First-principles data

| Crystal | Space group | System | Functional | Formation enthalpy [eV] |
|---|---|---|---|---|
| Ag₃SbTe₄ | I4̄2m | neutral V_Te, Te-rich regime | r²SCAN+rVV10 | 0.78 |
| ZnMnSi₂O₆ | P2₁/c | neutral V_Mn, Mn-rich regime | r²SCAN+U | 4.81 |
| monoclinic NiWO₄ | - | neutral V_W, W-rich regime | r²SCAN+U | 12.95 |
| KSbTeO₆ | Imma | neutral V_O, O-rich regime | HSE06 | 2.50 |
| trirutile Fe₂TeO₆ | - | neutral V_O, O-rich regime | r²SCAN | 2.50 |
| ruarsite (RuAsS) | - | neutral V_S, S-rich regime | r²SCAN+rVV10 | 4.54 |
| orthorhombic Ni₄Nb₂O₉ | Pbcn | neutral V_O, O-rich regime | r²SCAN+U+rVV10 | 5.29 |
| Zn₂Sn₂BiP₃ | C2 | neutral V_Zn, Zn-rich regime | r²SCAN+rVV10 | 1.52 |
| Sb₃AsTe₃ | R3m | neutral V_Te, Te-rich regime | r²SCAN | 1.38 |
| Y₄Ti₃SnO₁₄ | R3̄m | neutral V_O, O-rich regime | r²SCAN | 4.44 |
| Ti₃Rh₅ | Pbam | neutral V_Rh, Rh-rich regime | r²SCAN | 2.03 |
| Y4IrCu3 | Im-3m | neutral Y vacancy, Y-rich | r²SCAN | 2.29 |
| KCdAs | P4/nmm | neutral V_Cd, Cd-rich regime | r²SCAN | 1.59 |
| Mo₃Co₃N | Fd3̄m | neutral V_N, N-rich regime | PBEsol | 1.96 |
| Na2Pt3In | R-3m | neutral Pt vacancy, Pt-rich | r²SCAN | 1.57 |
| Ag2CdGeS4 | Pna21 | neutral S vacancy, S-rich | r²SCAN | 1.94 |
| alpha-MnS | Fm3̄m | neutral V_Mn, Mn-rich regime | r²SCAN+U+rVV10 | 3.17 |
| MnFeSiO4 | Pnma | neutral O vacancy, O-rich | r²SCAN+U | 5.79 |
| Hf₂Zr₂N₃ | R3̄m | neutral V_N, N-rich regime | r²SCAN | 3.66 |
| Ti₃SiN | Cmcm | neutral V_N, N-rich regime | r²SCAN | 4.70 |
| Al₂BiP | I4̄2d | neutral V_Al, Al-rich regime | r²SCAN | 3.06 |
| B3 MgS | - | neutral V_Mg, Mg-rich regime | r²SCAN | 6.79 |
| La₃GaTe₂ | Fddd | neutral V_Te, Te-rich regime | r²SCAN+rVV10 | 4.62 |
| MgMo₃S₄ | P1̄ | neutral V_S, S-rich regime | r²SCAN | 3.43 |
| ordered Hf₀.₅Ti₁.₅N | Amm2 | neutral V_N, N-rich regime | r²SCAN | 4.29 |
| Na₂MnGeO₄ | Pc | neutral V_Mn, Mn-rich regime | r²SCAN+U | 4.86 |
| CaSnSe₂ | R3̄m | neutral V_Se, Se-rich regime | r²SCAN+rVV10 | 3.33 |
| Sc2GeTe4 | R-3m | neutral Te vacancy, Te-rich | r²SCAN+rVV10 | 2.65 |
| Rb₃CuO₂ | P2₁/c | neutral V_O, O-rich regime | r²SCAN | 4.67 |
| AgCuHgSiS₄ | I4̄ | neutral V_Hg, Hg-rich regime | r²SCAN | 1.07 |
| Cu₂Au₅In | I4/mmm | neutral V_Cu, Cu-rich regime | r²SCAN | 0.13 |
| Mg4Te3Se | Pmn21 | neutral Mg vacancy, Mg-rich | r²SCAN+rVV10 | 4.44 |